DFT results

Crystal	Symmetry	System	Theory	Remark	Result
CaN2Cl2	C2/m	-	rVV10	-	lowest Γ-point phonon frequency excluding acoustic modes (imaginary reported as negative) 34.96 cm-1
Ti6Ga2O	Fm-3m	-	PBEsol	-	isotropic shear modulus μ (Hill approximation) 58.55 GPa; VRH Young's modulus 155.2 GPa; C11 185.1 GPa; C12 130.0 GPa; C44 96.48 GPa; Voigt-Reuss-Hill Poisson ratio ν<sub>VRH</sub> 0.326
As<sub>2</sub>Ba<sub>4</sub>BrH	R-3m	-	SevenNet-0 (machine-learned potential)	doubtful: it relaxed to a cell whose proportions differ from the given one's by over 8%	lowest Γ-point phonon frequency excluding acoustic modes (imaginary reported as negative) 33.37 cm-1
CoPTi<sub>4</sub>	I422	-	r²SCAN	-	V/N 15 Å3/atom
rocksalt AsSn	-	-	LDA	-	V/N 23 Å3/atom
NiCu	I41/amd	on the lattice of AuCu	HSE06	-	calculated bandgap 0.0 eV
BiLiSr	P6<sub>3</sub>/mmc	-	r²SCAN	-	calculated bandgap 1.1 eV
AlCTaTi	P-6m2	-	r²SCAN	-	density of states within about 0.2 eV of the Fermi energy 0.337 states/eV per atom
Ba<sub>2</sub>IrO<sub>4</sub>	I4/mmm	-	r²SCAN	-	density of states within about 0.2 eV of the Fermi energy 0.504 states/eV per atom
NbRu	Cmcm	-	PBEsol	-	theoretical density 10.20 g/cm3; mean NN distance 2.483 angstrom; lattice parameter along the a axis 3.004 angstrom; length of lattice vector b 9.662 angstrom; unit cell dimension c 4.352 angstrom; average nearest-neighbor distance at the 11-coordinate Ru site 2.774 angstrom
hexagonal MoP	-	+1.2% shear deformation between [11-20] and [0001]	MS1	-	density of states within about 0.2 eV of the Fermi energy 0.370 states/eV per atom; avg. Fermi velocity v<sub>F</sub> 6.460 10⁵ m/s; E(ε) − E(0) 1.161 meV per atom; τ 2.169 GPa
HgO	P3<sub>2</sub>21	biaxial ε<sub>∥</sub> = +3%, (11-20) plane	r2SCAN+D3(BJ)	-	E(ε) − E(0) 6.064 meV per atom; mean biaxial stress (tension positive) 1.942 GPa
AlC<sub>2</sub>MoTi<sub>2</sub>	P6<sub>3</sub>mc	-	rev-vdW-DF2	-	formation energy -0.7 eV per atom
AgBaSrZn	R3m	-	r²SCAN	doubtful	avg. Fermi velocity v<sub>F</sub> 3.917 10⁵ m/s
As<sub>3</sub>Ga<sub>6</sub>PSb<sub>2</sub>	P3m1	-	HISS	-	calculated lowest direct bandgap 0.422 eV
Al<sub>2</sub>F<sub>5</sub>H	C2	-	GW (G0W0@PBEsol)	-	calculated bandgap 11.0 eV